When MgNi2Sb (Immm) is calculated with MACE-MPA-0 (machine-learned potential), the maximum zone-centre phonon frequency ω_max of the modelled cell is 260.6 cm-1. When ZnCdGeSe4 (I-4) is calculated with r2SCAN, the maximum zone-centre phonon frequency ω_max of the modelled cell is 279.0 cm-1 and the excess enthalpy over a mechanical mixture of I-42m Cd2GeSe4 and I-42m Zn2GeSe4 is 1.196 meV atom⁻¹. We ran LDA on orthorhombic ordered Al0.5In0.5P0.25As0.25Sb0.5 (Fmm2, No. 42) and found that its maximum zone-centre phonon frequency ω_max of the modelled cell is 368.7 cm-1 and its excess enthalpy over a mechanical mixture of I-42m In4PAsSb2 and I-42m Al4PAsSb2 is 9.129 meV atom⁻¹. We ran r2SCAN on monoclinic ordered LiIn0.5Al0.5Se1.5S0.5 (Cm, No. 8) and found that its maximum zone-centre phonon frequency ω_max of the modelled cell is 423.7 cm-1 and its excess enthalpy over a mechanical mixture of I-42m Li2InAlSe4 and I-42m Li2InAlS4 is 2.627 meV atom⁻¹. We ran PBEsol on monoclinic Ag2CdSnSe4 (Pm, No. 6) and found that its maximum zone-centre phonon frequency ω_max of the modelled cell is 225.7 cm-1. We ran HSE06 on orthorhombic Zr2Ti2Pd3PtSi4 (Fmm2, No. 42) and found that its maximum zone-centre phonon frequency ω_max of the modelled cell is 349.2 cm-1 and its excess enthalpy over a mechanical mixture of P-4m2 ZrTiPt2Si2 and P-4m2 ZrTiPd2Si2 is 0.760 meV atom⁻¹. We ran PBEsol on monoclinic Ba3Cd2Sb4 (C2/m, No. 12) and found that its maximum zone-centre phonon frequency ω_max of the modelled cell is 168.9 cm-1. When hexagonal Pb3SrTa2O9 (P63/m, No. 176) is calculated with HSE06, the maximum zone-centre phonon frequency ω_max of the modelled cell is 816.2 cm-1. We ran PBEsol on orthorhombic diyttrium triselenide (Fddd, No. 70) and found that its maximum zone-centre phonon frequency ω_max of the modelled cell is 226.3 cm-1. When In6PSb4As (C2) is calculated with r2SCAN, the maximum zone-centre phonon frequency ω_max of the modelled cell is 293.8 cm-1 and the excess enthalpy over a mechanical mixture of C222 In6PAs5 and C222 In6PSb5 is 3.830 meV atom⁻¹. We ran r2SCAN on orthorhombic LuScB4 (Pmmm, No. 47) (remark: doubtful) and found that its maximum zone-centre phonon frequency ω_max of the modelled cell is 773.2 cm-1. When YPb2 (P21/m) is calculated with PBEsol, the maximum zone-centre phonon frequency ω_max of the modelled cell is 152.6 cm-1. We ran PBEsol on zinc-blende CdS (F-43m) and found that its maximum zone-centre phonon frequency ω_max of the modelled cell is 285.6 cm-1. When cubic ordered Cd0.25Hg0.75Te (P-43m, No. 215) is calculated with PBEsol, the maximum zone-centre phonon frequency ω_max of the modelled cell is 144.1 cm-1 and the excess enthalpy over a mechanical mixture of F-43m CdTe and F-43m HgTe is 3.279 meV atom⁻¹. We ran PBEsol on monoclinic Sn3Ge3S2Se2Te2 (Cm, No. 8) (remark: doubtful: differences from other cells or methods may come from unequal k-meshes, smearings or other settings) and found that its maximum zone-centre phonon frequency ω_max of the modelled cell is 214.5 cm-1. We ran GFN1-xTB (tight binding) on beta-tin germanium (I41/amd, No. 141) and found that its maximum zone-centre phonon frequency ω_max of the modelled cell is 106.8 cm-1. We ran MACE-MPA-0 (machine-learned potential) on Nb5Co (P2/m) and found that its maximum zone-centre phonon frequency ω_max of the modelled cell is 226.0 cm-1. When Tl2SBr6 (Fm-3m) is calculated with optPBE-vdW, the maximum zone-centre phonon frequency ω_max of the modelled cell is 278.5 cm-1. We ran PBEsol on zircon-type lutetium vanadate (I41/amd, No. 141) and found that its maximum zone-centre phonon frequency ω_max of the modelled cell is 905.4 cm-1. When triclinic Nb3VO10 (P1, No. 1) is calculated with r2SCAN (remark: doubtful: the cells may differ in a second way, such as a distortion that only some of them made, so their differences needn't come from the stated change), the maximum zone-centre phonon frequency ω_max of the modelled cell is 1023 cm-1. When orthorhombic SrAuSi3 (Fmm2, No. 42) is calculated with PET-OMat-S (machine-learned potential), the maximum zone-centre phonon frequency ω_max of the modelled cell is 344.7 cm-1. We ran SevenNet-l3i5 (machine-learned potential) on tetragonal MnAlSi (P4/nmm, No. 129) (remark: doubtful: it relaxed to a cell whose proportions differ from the given one's by over 8%) and found that its maximum zone-centre phonon frequency ω_max of the modelled cell is 377.2 cm-1. When LiNi3 (Pm-3m) is calculated with PET-OMat-S (machine-learned potential), the maximum zone-centre phonon frequency ω_max of the modelled cell is 481.0 cm-1. When chalcopyrite copper thiogallate (I-42d, No. 122) is calculated with HSEsol, the maximum zone-centre phonon frequency ω_max of the modelled cell is 375.4 cm-1. When tetragonal ordered CsBa0.5Sr0.5Bi (P-4m2, No. 115) is calculated with optB88-vdW, the maximum zone-centre phonon frequency ω_max of the modelled cell is 122.2 cm-1 and the excess enthalpy over a mechanical mixture of P4/nmm CsSrBi and P4/nmm CsBaBi is 6.721 meV atom⁻¹. We ran BEEF-vdW on triclinic ordered Cd0.25Hg0.25Zn0.5Se0.75Te0.25 (P1, No. 1) and found that its maximum zone-centre phonon frequency ω_max of the modelled cell is 191.9 cm-1. We ran r2SCAN on Cs3Au2Cl2Br3 (I4/mmm) and found that its maximum zone-centre phonon frequency ω_max of the modelled cell is 175.7 cm-1. We ran HSE06 on BaSrWMoO8 (I-4) and found that its maximum zone-centre phonon frequency ω_max of the modelled cell is 962.3 cm-1 and its excess enthalpy over a mechanical mixture of I-4 Ba2WMoO8 and I-4 Sr2WMoO8 is 9.711 meV atom⁻¹. We ran PET-MAD-S 1.6 (machine-learned potential) on AlTe (Fm-3m) and found that its maximum zone-centre phonon frequency ω_max of the modelled cell is 184.9 cm-1. When orthorhombic YAuAgGa (Imm2, No. 44) is calculated with PET-OMat-S (machine-learned potential), the maximum zone-centre phonon frequency ω_max of the modelled cell is 172.2 cm-1. When orthorhombic ordered Ac2NOBr0.5Cl0.5 (C222, No. 21) is calculated with PBEsol, the maximum zone-centre phonon frequency ω_max of the modelled cell is 570.8 cm-1. We ran SevenNet-l3i5 (machine-learned potential) on monoclinic MnIr3 (P2/m, No. 10) and found that its maximum zone-centre phonon frequency ω_max of the modelled cell is 256.7 cm-1.